Calculated properties

According to r2SCAN+rVV10//rev-vdW-DF2, the reaction 22 TiSi(s) + Ti(CH3)2Cp2(g) → 11 TiSi2(s) + 12 TiC(s) + 8 H2(g) (remark: this method missed its lab check, putting depositions too far uphill) has an E_elec(products) − E_elec(reactants) of -5.43 eV, a Gibbs free energy of reaction at 200 °C and 1 bar partial pressure of each gas of -11.16 eV, a Gibbs free energy of reaction at 300 °C and 1 bar partial pressure of each gas of -11.96 eV and a Gibbs free energy of reaction at 400 °C and 1 bar partial pressure of each gas of -12.76 eV.
According to RPBE//rev-vdW-DF2, the gas-to-solid reaction forming one ZrSi2(s) from ZrI4(g) and 4 SiH2Cl2(g), with 2 SiI2(g) and 8 HCl(g) as by-products (remark: this method missed its lab check, putting depositions too far uphill) has an E_elec(products) − E_elec(reactants) of 8.81 eV, a Gibbs free energy of reaction at 200 °C and 1 bar partial pressure of each gas of 5.50 eV, a Gibbs free energy of reaction at 300 °C and 1 bar partial pressure of each gas of 4.86 eV and a Gibbs free energy of reaction at 400 °C and 1 bar partial pressure of each gas of 4.22 eV.
At the RPBE//rev-vdW-DF2 level, the reaction TiF4(g) + 16/3 SiH4(g) → TiSi2(s) + 1/3 SiHF3(g) + 3 SiH3F(g) + 6 H2(g) (remark: this method missed its lab check, putting depositions too far uphill) shows an E_elec(products) − E_elec(reactants) of 0.01 eV, a Gibbs free energy of reaction at 200 °C and 1 bar partial pressure of each gas of -1.57 eV, a Gibbs free energy of reaction at 300 °C and 1 bar partial pressure of each gas of -1.87 eV and a Gibbs free energy of reaction at 400 °C and 1 bar partial pressure of each gas of -2.19 eV.
At the RPBE//rev-vdW-DF2 level, the reaction Ni(EtCp)2(g) + 5 CH3CH(CH3)OH(g) → Ni(s) + 5 CH3C(CH3)O(g) + 7 C2H4(g) (remark: this method missed its lab check, putting depositions too far uphill) shows an E_elec(products) − E_elec(reactants) of 2.92 eV, a Gibbs free energy of reaction at 200 °C and 1 bar partial pressure of each gas of -2.87 eV, a Gibbs free energy of reaction at 300 °C and 1 bar partial pressure of each gas of -3.92 eV and a Gibbs free energy of reaction at 400 °C and 1 bar partial pressure of each gas of -4.96 eV.
According to RPBE//rev-vdW-DF2, the reaction 4 Pt(s) + B2H6(g) → 2 Pt2B(s) + 3 H2(g) (remark: not checked against measurements) has an E_elec(products) − E_elec(reactants) of -0.84 eV, a Gibbs free energy of reaction at 200 °C and 1 bar partial pressure of each gas of -2.33 eV, a Gibbs free energy of reaction at 300 °C and 1 bar partial pressure of each gas of -2.56 eV and a Gibbs free energy of reaction at 400 °C and 1 bar partial pressure of each gas of -2.81 eV.
At the rev-vdW-DF2 level, the reaction Ru(hfac)2(CO)2(g) + 11 HCHO(g) → Ru(s) + 3 C2H4(g) + 17 CO(g) + 12 HF(g) (hfac: hexafluoroacetylacetonate) (remark: this method missed its lab check, putting depositions too far uphill) shows an E_elec(products) − E_elec(reactants) of 5.05 eV, a Gibbs free energy of reaction at 200 °C and 1 bar partial pressure of each gas of -10.66 eV, a Gibbs free energy of reaction at 300 °C and 1 bar partial pressure of each gas of -13.72 eV and a Gibbs free energy of reaction at 400 °C and 1 bar partial pressure of each gas of -16.76 eV.
According to optB88-vdW//rev-vdW-DF2, the reaction 20 Mo(s) + MoCp2Cl2(g) → MoCl2(s) + 10 Mo2C(s) + 5 H2(g) (remark: this method missed its lab check, putting depositions too far uphill) has an E_elec(products) − E_elec(reactants) of -7.22 eV, a Gibbs free energy of reaction at 200 °C and 1 bar partial pressure of each gas of -10.58 eV, a Gibbs free energy of reaction at 300 °C and 1 bar partial pressure of each gas of -10.99 eV and a Gibbs free energy of reaction at 400 °C and 1 bar partial pressure of each gas of -11.44 eV.
According to optB88-vdW//rev-vdW-DF2, the reaction MoO2(acac)2(g) + 11/2 O2(g) → Mo(s) + 10 CO(g) + 7 H2O(g) (acac: acetylacetonate) (remark: this method missed its lab check, putting depositions too far uphill) has an E_elec(products) − E_elec(reactants) of -9.55 eV, a Gibbs free energy of reaction at 200 °C and 1 bar partial pressure of each gas of -18.03 eV, a Gibbs free energy of reaction at 300 °C and 1 bar partial pressure of each gas of -19.67 eV and a Gibbs free energy of reaction at 400 °C and 1 bar partial pressure of each gas of -21.28 eV.
According to r2SCAN+rVV10//rev-vdW-DF2, the reaction Cu(hfac)(cod)(g) + 3 Al(CH3)3(g) → CuAl2(s) + Al(hfac)(CH3)2(g) + cod(g) + 7/8 CH3CCH(g) + 35/8 CH4(g) (cod: 1,5-cyclooctadiene, hfac: hexafluoroacetylacetonate) (remark: this method missed its lab check, putting depositions too far uphill) has an E_elec(products) − E_elec(reactants) of -2.92 eV, a Gibbs free energy of reaction at 200 °C and 1 bar partial pressure of each gas of -4.26 eV, a Gibbs free energy of reaction at 300 °C and 1 bar partial pressure of each gas of -4.54 eV and a Gibbs free energy of reaction at 400 °C and 1 bar partial pressure of each gas of -4.81 eV.
At the rev-vdW-DF2 level, the reaction 2 Ru(Me-amd)2(CO)2(g) + 3 SiH4(g) → Ru2Si3(s) + 4 CH3NCCH2(g) + 4 HCN(g) + 4 CO(g) + 12 H2(g) (Me-amd: N,N'-dimethylacetamidinate) (remark: this method missed its lab check, putting depositions too far uphill) shows an E_elec(products) − E_elec(reactants) of 14.38 eV, a Gibbs free energy of reaction at 200 °C and 1 bar partial pressure of each gas of -0.49 eV, a Gibbs free energy of reaction at 300 °C and 1 bar partial pressure of each gas of -3.09 eV and a Gibbs free energy of reaction at 400 °C and 1 bar partial pressure of each gas of -5.72 eV.
At the rev-vdW-DF2 level, the reaction Pt(CH3)3Cp(g) + 8 H2O(g) → Pt(s) + 8 CO(g) + 15 H2(g) (remark: this method missed its lab check, putting depositions too far uphill) shows an E_elec(products) − E_elec(reactants) of 12.67 eV, a Gibbs free energy of reaction at 200 °C and 1 bar partial pressure of each gas of 1.14 eV, a Gibbs free energy of reaction at 300 °C and 1 bar partial pressure of each gas of -0.62 eV and a Gibbs free energy of reaction at 400 °C and 1 bar partial pressure of each gas of -2.41 eV.
At the RPBE//rev-vdW-DF2 level, the reaction 1/2 [CoCl2]2(g) + 2 SiH(CH3)3(g) → Co(s) + 2 SiCl(CH3)3(g) + H2(g) (remark: this method missed its lab check, putting depositions too far uphill) shows an E_elec(products) − E_elec(reactants) of -2.19 eV, a Gibbs free energy of reaction at 200 °C and 1 bar partial pressure of each gas of -2.24 eV, a Gibbs free energy of reaction at 300 °C and 1 bar partial pressure of each gas of -2.25 eV and a Gibbs free energy of reaction at 400 °C and 1 bar partial pressure of each gas of -2.25 eV.